Calculated properties

Cu5Al (P-62m), (0001) surface by the study of adsorption in BEEF-vdW (on RPBE's structures) => spread of the adsorption energy of S over BEEF-vdW's ensemble 0.17 eV